VNb5As2 (P-4m2)
functional: DFT-PBEsol
density of states within about 0.4 eV of the Fermi level: 0.602 states/eV per atom
energy of mixing from V3As and Nb3As in the Pm-3n structure: 35.48 meV/atom

(1 0 0) tetragonal STO surface, 11.0 Å thick film
functional: rigid-ion Morse (force field)
remark: doubtful
surface energy: 1.66 J/m2

(10-10) Ni2CoSi6 surface (P-3m1), 6.6 Å thick film
functional: DFT (LDA)
remark: doubtful: it includes the strain energy of another functional's geometry
surface energy: 2.00 J/m2

(0 0 1) Bi2Ca surface (Cmcm), 6.8 Å thick film
functional: revPBE+D3(BJ)
work function: 3.79 eV

Ge2BiSbTe5 (R3m), As substituting for Te (site 4 of 5), 20% As
functional: rSCAN
calculated gap between filled and empty levels: 0.000 eV

CoTiSi (P31m), neutral silicon vacancy (next to 6 Co and 3 Ti), 27-atom supercell
functional: DFT-PBEsol
mean outward shift of the defect site's first shell of neighbours: -0.158 Å
largest shift of a host atom: 0.508 Å

CuPb2TeO6 (I4/m), substitutional phosphorus on the oxygen site (1-fold site), sublattice concentration 1/30
functional: DFT-HSE06
remark: doubtful
calculated widest gap near the Fermi level: 0.951 eV

(1 0 0) tetragonal diiron arsenide surface, 7.3 Å thick film
functional: DFT-PBE
mean distance to the nearest neighbour: 2.408 Å
distance between the film's outermost nuclei: 6.401 Å
shortest distance between two atoms: 2.383 Å